{"compound": "one Na atom on suspended single-layer 1H-MoS2 with a pair of neighbouring V_S in the upper face", "method": "rev-vdW-DF2 on r²SCAN+rVV10 geometries", "remark": "the same calculation in r2SCAN+rVV10 missed its lab check", "adsorption energy at the most stable site, relative to the isolated atom (positive = bound) [eV]": 2.26, "transition-state energy for penetration relative to the free atom [eV]": 4.30, "energy at the most stable site relative to an adatom on the pristine sheet [eV]": -1.08, "energy of the penetration transition state referenced to the adatom on the pristine sheet [eV]": 5.49}
{"compound": "single Ga atom on free-standing graphene with a C monovacancy whose 3 edge atoms are substituted by N", "method": "r²SCAN+rVV10", "remark": "this method missed its lab check", "adsorption energy at the most stable site, relative to the isolated atom (positive = bound) [eV]": 4.51, "transition-state energy for penetration relative to the free atom [eV]": -1.49, "energy of the Ga atom at its global minimum site, bulk Ga as reference [eV]": -1.48, "relative energy of the pass-through transition state (zero: Ga atom in its bulk) [eV]": 1.54, "energy at the most stable site relative to an adatom on the pristine sheet [eV]": -3.53, "energy of the penetration transition state referenced to the adatom on the pristine sheet [eV]": -0.51}